First-principles data

- (2×2)-O/Ru(0001) (0.25 ML, hcp hollow), C atom (bonded to 2 H and 2 C; one of 4 alike) of intact adsorbed HexSH, coverage 0.99 × 10¹⁴ cm⁻²: PBEsol ΔSCF on r2SCAN+rVV10 geometries (remark: its lab check passed, but had no case like this; the hole is probably overscreened in this small cell) C 1s binding energy (referenced to the Fermi level, calibrated to one measured line) 284.78 eV
- SiO$_2$(101) (α-cristobalite, single SiOH: 4.9 nm⁻²), C atom (in C12H14Hf; bonded to 3 H and C; one of 2 alike) of the adsorbed product of the step O-Hf(MeCp)2(OMe)* + H → O-Hf(MeCp)2* + MeOH (earlier: Hf(MeCp)2Me(OMe) binds at O-H and loses Me as CH4), coverage 0.61 × 10¹⁴ cm⁻²: PBEsol ΔSCF on r2SCAN+rVV10 geometries (remark: its lab check passed, but had no case like this; the product may have lower forms) C 1s XPS peak position on a binding-energy scale zeroed at the adsorbate-free surface's vacuum level and calibrated with one measured line 290.15 eV
- clean RuAl(110) surface, C atom (in CO; bonded to O, and to Ru of the surface; one of 2 alike) of reacted dicobalt hexacarbonyl tert-butylacetylene (split into C10H9Co2O4 (on Al and Ru), 2 × CO (on Ru) and H (on Ru)), coverage 1.00 × 10¹⁴ cm⁻²: r2SCAN ΔSCF on r2SCAN+rVV10 geometries (remark: its lab check passed, but had no case like this; other products may be lower) C 1s binding energy (referenced to the Fermi level, calibrated to one measured line) 285.70 eV
- Mo(110) with one threefold-site O atom per two top-layer Mo atoms (2×1 periodicity), C atom (bonded to 2 C and O) of intact adsorbed hexafluoroacetylacetone (enol), coverage 0.89 × 10¹⁴ cm⁻²: RPBE ΔSCF on r2SCAN+rVV10 geometries (remark: its lab check passed, but had no case like this; at best metastable, as a reacted form is lower) C 1s binding energy (referenced to the Fermi level, calibrated to one measured line) 285.80 eV
- Al$_2$O$_3$(0001) (α phase, clean surface), C atom (in C3H5O2; bonded to 3 H and C) of reacted EtCOOH (split into C3H5O2 (on Al) and H (on O)), coverage 0.73 × 10¹⁴ cm⁻²: HSE06 ΔSCF on r2SCAN+rVV10 geometries (remark: other products may be lower) C 1s XPS peak position on a binding-energy scale zeroed at the adsorbate-free surface's vacuum level and calibrated with one measured line 290.35 eV
- gaseous N,N'-dimethylacetamidine (HMe-amd), C atom (bonded to 2 N and C), molecule in vacuo: HSE06 ΔSCF on r2SCAN+rVV10 geometries C 1s binding energy (referenced to the vacuum level, calibrated to one measured line) 292.22 eV, C 1s BE shift from C with 4 bonded H neighbors in CH$_4$ vapor 1.38 eV
- bare (010) surface of NiSi (space group Pnma, b < a and b < c), C atom (in CH3; bonded to 3 H, and to Si of the surface; one of 2 alike) of reacted InMe3 (split into CH3In (on Ni and Si) and 2 × CH3 (on Si)), coverage 0.89 × 10¹⁴ cm⁻²: PBEsol ΔSCF on r2SCAN+rVV10 geometries (remark: its lab check passed, but had no case like this; the thin slab distorts; the surface is metastable, as it has a lower form; other products may be lower) C 1s binding energy (referenced to the Fermi level, calibrated to one measured line) 283.64 eV
- gaseous bis(cyclopentadienyl)dimethyltitanium (TiCp2Me2), C atom (bonded to 3 H and Ti; one of 2 alike), molecule in vacuo: HSE06 ΔSCF on r2SCAN+rVV10 geometries C 1s binding energy (referenced to the vacuum level, calibrated to one measured line) 288.35 eV, C 1s BE shift from C with 4 bonded H neighbors in CH$_4$ vapor -2.49 eV
- bare (0001)-oriented cobalt surface, C atom (in C8H10O2Ru; bonded to O and Ru, and to 3 Co of the surface; one of 2 alike) of the adsorbed product of the step Ru(dmbd)(CO)3 → Ru(dmbd)(CO)2* + CO* (dmbd = 2,3-dimethylbutadiene), coverage 1.19 × 10¹⁴ cm⁻²: RPBE ΔSCF on r2SCAN+rVV10 geometries (remark: its lab check passed, but had no case like this; the product may have lower forms) C 1s binding energy (referenced to the Fermi level, calibrated to one measured line) 285.29 eV
- unpassivated silicon (100) in the p(2×2) tilted-dimer structure, C atom (bonded to 3 H and C) of intact adsorbed HNEtMe, coverage 0.85 × 10¹⁴ cm⁻²: PBEsol ΔSCF on r2SCAN+rVV10 geometries C 1s XPS peak position on a binding-energy scale zeroed at the adsorbate-free surface's vacuum level and calibrated with one measured line 290.54 eV
- hydroxylated m-HfO$_2$($\bar{1}$11) with terminal and bridging OH coverages of 2.3 and 2.3 nm⁻², C atom (in CH3O3S; bonded to 3 H and S) of reacted MeSO3H (split into CH3O3S (on Hf) and H (on O)), coverage 0.76 × 10¹⁴ cm⁻²: r2SCAN ΔSCF on r2SCAN+rVV10 geometries (remark: its lab check passed, but had no case like this; other products may be lower) C 1s XPS peak position on a binding-energy scale zeroed at the adsorbate-free surface's vacuum level and calibrated with one measured line 290.69 eV
- bare (111)-oriented iridium surface, C atom (bonded to 3 H and N; one of 8 alike) of intact adsorbed Zr(NMe2)4, coverage 0.98 × 10¹⁴ cm⁻²: RPBE ΔSCF on r2SCAN+rVV10 geometries (remark: its lab check passed, but had no case like this) C 1s binding energy (referenced to the Fermi level, calibrated to one measured line) 284.66 eV
- bare (110)-oriented tungsten surface, C atom (in C6H15NSi; bonded to 3 H and C; one of 3 alike) of reacted SiH3(NiPr2) (split into C6H16NSi (on W) and H (on W)), coverage 0.88 × 10¹⁴ cm⁻²: PBEsol ΔSCF on r2SCAN+rVV10 geometries (remark: its lab check passed, but had no case like this; other products may be lower; the hole is probably overscreened in this small cell; a charge-transfer final state, so the main line may lie higher) C 1s binding energy (referenced to the Fermi level, calibrated to one measured line) 285.17 eV
- gaseous (1,3-cyclohexadiene)(methylcyclopentadienyl)iridium (Ir(MeCp)(chd)), C atom (bonded to H, 2 C and Ir; C-C 1.43 to 1.44 Å, C-Ir 2.11 Å; one of 2 alike), molecule in vacuo: HSE06 ΔSCF on r2SCAN+rVV10 geometries (remark: its lab check passed, but lacked some of these elements) C 1s binding energy (referenced to the vacuum level, calibrated to one measured line) 290.02 eV, C 1s BE shift from C with 4 bonded H neighbors in CH$_4$ vapor -0.82 eV
- bare Rh(111), C atom (in C4H4S; bonded to H and 2 C, and to Rh of the surface; one of 2 alike) of reacted thiophene (rearranged), coverage 1.01 per nm²: PBEsol ΔSCF on r2SCAN+rVV10 geometries (remark: its lab check passed, but had no case like this; other products may be lower) C 1s binding energy (referenced to the Fermi level, calibrated to one measured line) 284.21 eV
- bare a-InGaZnO$_4$, C atom (bonded to H, 2 C and Ru; one of 8 alike) of intact adsorbed Ru(EtCp)2, coverage 0.86 × 10¹⁴ cm⁻²: r2SCAN ΔSCF on r2SCAN+rVV10 geometries (remark: its lab check passed, but had no case like this; one small patch, and a learned potential made the glass; a bond of the surface opens) C 1s XPS peak position on a binding-energy scale zeroed at the adsorbate-free surface's vacuum level and calibrated with one measured line 291.18 eV
- hydroxylated MgO(111), with 13.1 bridging OH per nm², C atom (in C2F3O2; bonded to 2 O and C) of the adsorbed product of the step OH* + CF3COOH → O2CCF3* + H2O, coverage 1.09 per nm²: HSE06 ΔSCF on r2SCAN+rVV10 geometries (remark: its lab check passed, but had no case like this; the product may have lower forms; less sure, as electrons probably drifted into a level that the hole pulls down) C 1s XPS peak position on a binding-energy scale zeroed at the adsorbate-free surface's vacuum level and calibrated with one measured line 292.42 eV